amorphous Ga-Zn oxide (Ga:Zn = 5:1), H atom (of a hydroxyl; nearest O at 0.981 and 1.65 Å; its O has Ga at 1.85 Å (which has 4 O), Zn at 2.13 Å (5 O)) at interstitial H (charge -1; as a hydroxyl; nearest metals Ga at 2.3 Å, Ga at 2.5 Å, Ga at 2.6 Å, Zn at 2.7 Å and Ga at 2.9 Å)
functional: r2SCAN
remark: such values missed their lab check, which had only other elements; a learned potential made the glass; metals trap two of the electrons
²H quadrupolar coupling constant (C_Q): 0.237 MHz
quadrupole asymmetry parameter η: 0.09

non-crystalline In–Ga–Zn oxide with [In]:[Ga]:[Zn] = 2:3:1, H atom (neighbours Ga at 1.61 Å (which has 4 O), In at 2.14 Å (4 O); nearest O at 2.45 and 2.47 Å) at an O vacancy holding one H (charge -1; as H on metal; the missing O was bonded to 1 In, 2 Ga and 1 Zn; nearest metals In at 1.6 Å, Ga at 2.0 Å, Ga at 2.1 Å, Zn at 2.7 Å and Ga at 3.5 Å)
functional: HSE06 on r²SCAN geometries
remark: such values missed their lab check, which had only other elements; a learned potential made the glass; it may ionize in a larger cell; metals trap two of the electrons, and in HSE06 such forms are almost never as stable as charge +1
²H quadrupolar coupling constant (C_Q): 0.072 MHz
quadrupole asymmetry parameter η: 0.09

amorphous Ga-Zn-O with Ga:Zn = 1:2, H atom (of a hydroxyl; nearest O at 0.998 and 1.71 Å; its O has Zn at 2.00 Å (which has 4 O), Zn at 2.03 Å (3 O), Zn at 2.05 Å (4 O)) at interstitial H (charge -1; as a hydroxyl; nearest metals Zn at 2.4 Å, Zn at 2.4 Å, Zn at 2.4 Å, Zn at 2.7 Å and Ga at 2.9 Å)
functional: r2SCAN
remark: such values missed their lab check, which had only other elements; a learned potential made the glass; it may ionize in a larger cell; metals trap two of the electrons, and in HSE06 such forms are almost never as stable as charge +1; includes a lasting rearrangement of the glass
²H quadrupolar coupling constant (C_Q): 0.197 MHz
quadrupole asymmetry parameter η: 0.03

amorphous In-Ga-O with In:Ga = 1:5, H atom (of a hydroxyl; nearest O at 0.986 and 1.80 Å; its O has Ga at 1.91 Å (which has 5 O), Ga at 1.96 Å (5 O)) at interstitial H (charge -1; as a hydroxyl; nearest metals Ga at 2.4 Å, Ga at 2.5 Å, Ga at 2.5 Å, Ga at 2.7 Å and Ga at 2.8 Å)
functional: r2SCAN
remark: such values missed their lab check, which had only other elements; a learned potential made the glass; metals trap two of the electrons, and in HSE06 such forms are almost never as stable as charge +1
²H quadrupolar coupling constant (C_Q): 0.223 MHz
quadrupole asymmetry parameter η: 0.07

amorphous In-Zn-O with In:Zn = 1:3, H atom (neighbours Zn at 1.63 Å (which has 3 O), Zn at 1.73 Å (4 O); nearest O at 2.56 and 2.58 Å) at two interstitial H from a split H2 (charge 0; as one H on metal and a hydroxyl; the metals nearest to either H are Zn at 1.6 Å, Zn at 1.7 Å, Zn at 2.5 Å, Zn at 2.5 Å and In at 2.7 Å)
functional: HSE06 on r²SCAN geometries
remark: such values missed their lab check, which had only other elements; a learned potential made the glass; includes a lasting rearrangement of the glass
²H quadrupolar coupling constant (C_Q): 0.089 MHz
quadrupole asymmetry parameter η: 0.03

a-InGaZnO4 (cooling rate 270 K/ps), H atom (neighbours Ga at 1.51 Å (which has 3 O); nearest O at 2.24 and 2.64 Å) at an O vacancy with one H 4.0 Å away (charge -1; as H on metal; the missing O was bonded to 2 In and 1 Ga; the metals nearest to the vacant site are Zn at 1.7 Å, In at 2.0 Å, In at 2.5 Å, Zn at 3.0 Å and Ga at 3.5 Å)
functional: HSE06 on r²SCAN geometries
remark: such values missed their lab check, which had only other elements; a learned potential made the glass; it may ionize in a larger cell; metals trap two of the electrons, and in HSE06 such forms are almost never as stable as charge +1
²H quadrupolar coupling constant (C_Q): 0.096 MHz
quadrupole asymmetry parameter η: 0.05

amorphous In-Ga-O with In:Ga = 1:2, H atom (neighbours In at 1.71 Å (which has 4 O), In at 2.33 Å (4 O); nearest O at 2.33 and 2.59 Å) at an O vacancy holding one H (charge -1; as H on metal; the missing O was bonded to 2 In and 1 Ga; nearest metals In at 1.6 Å, Ga at 1.8 Å, In at 2.5 Å, Ga at 3.1 Å and Ga at 3.3 Å)
functional: LAK on r²SCAN geometries
remark: such values missed their lab check, which had only other elements; a learned potential made the glass; metals trap two of the electrons, and in HSE06 such forms are almost never as stable as charge +1
²H quadrupolar coupling constant (C_Q): 0.072 MHz
quadrupole asymmetry parameter η: 0.13

amorphous Ga-Zn oxide (Ga:Zn = 1:1), H atom (of a hydroxyl; nearest O at 1.011 and 1.61 Å; its O has Ga at 1.89 Å (which has 4 O), Zn at 2.01 Å (4 O), Zn at 2.25 Å (4 O)) at interstitial H (charge +1; as a hydroxyl; nearest metals Ga at 2.3 Å, Zn at 2.4 Å, Zn at 2.5 Å, Ga at 2.7 Å and Ga at 2.8 Å)
functional: r2SCAN
remark: such values missed their lab check, which had only other elements; a learned potential made the glass
²H quadrupolar coupling constant (C_Q): 0.167 MHz
quadrupole asymmetry parameter η: 0.09

non-crystalline In–Ga–Zn oxide with [In]:[Ga]:[Zn] = 1:2:1, H atom (neighbours Ga at 1.61 Å (which has 3 O), Zn at 1.78 Å (3 O); nearest O at 2.45 and 2.56 Å; H at 2.23 Å) at an O vacancy holding two H (charge 0; as two H on metals; the missing O was bonded to 2 Ga and 1 Zn; nearest metals Zn at 1.7 Å, Ga at 1.9 Å, Ga at 2.1 Å, Ga at 3.1 Å and Zn at 3.3 Å)
functional: LAK on r²SCAN geometries
remark: such values missed their lab check, which had only other elements; a learned potential made the glass
²H quadrupolar coupling constant (C_Q): 0.082 MHz
quadrupole asymmetry parameter η: 0.24

amorphous In-Ga-O with In:Ga = 3:1, H atom (neighbours In at 1.99 Å (which has 3 O), In at 2.09 Å (5 O), In at 2.31 Å (5 O); nearest O at 2.42 and 2.48 Å) at an O vacancy with one H 2.6 Å away (charge -1; as H on metal; the missing O was bonded to 3 In; the metals nearest to the vacant site are In at 1.6 Å, In at 2.2 Å, In at 2.5 Å, In at 2.8 Å and Ga at 3.0 Å)
functional: r2SCAN
remark: such values missed their lab check, which had only other elements; a learned potential made the glass; it may ionize in a larger cell; metals trap two of the electrons, and in HSE06 such forms are almost never as stable as charge +1
²H quadrupolar coupling constant (C_Q): -0.029 MHz
quadrupole asymmetry parameter η: 0.72

amorphous In-Ga-Zn oxide (In:Ga:Zn = 1:3:6), H atom (of a hydroxyl; nearest O at 1.005 and 2.85 Å; its O has Ga at 1.89 Å (which has 4 O), Zn at 2.14 Å (5 O), In at 2.27 Å (5 O); H at 1.286 Å) at two interstitial H from a split H2 (charge 0; as one H on metal and a hydroxyl; the metals nearest to either H are Zn at 1.7 Å, Zn at 1.8 Å, Ga at 2.3 Å, Zn at 2.5 Å and In at 2.7 Å)
functional: r2SCAN
remark: such values missed their lab check, which had only other elements; a learned potential made the glass
²H quadrupolar coupling constant (C_Q): 0.196 MHz
quadrupole asymmetry parameter η: 0.06

non-crystalline In–Ga–Zn oxide with [In]:[Ga]:[Zn] = 10:1:1, H atom (neighbours Ga at 1.55 Å (which has 3 O); nearest O at 2.75 and 2.77 Å) at an O vacancy holding one H (charge -1; as H on metal; the missing O was bonded to 2 In and 1 Ga; nearest metals In at 1.6 Å, In at 2.1 Å, Ga at 2.4 Å, Zn at 3.6 Å and In at 3.9 Å)
functional: r2SCAN
remark: such values missed their lab check, which had only other elements; a learned potential made the glass; it may ionize in a larger cell; metals trap two of the electrons, and in HSE06 such forms are almost never as stable as charge +1
²H quadrupolar coupling constant (C_Q): 0.077 MHz
quadrupole asymmetry parameter η: 0.01